Computed values

r2SCAN predicts that tetragonal Hf₂TiNi₄Sb₄ (I4̄2m, tetragonal) has a VB1–VB2 splitting of 0.23 eV. r2SCAN predicts that triclinic TiTaSbO₆ (P1̄, triclinic) has a VB1–VB2 splitting of 0.30 eV.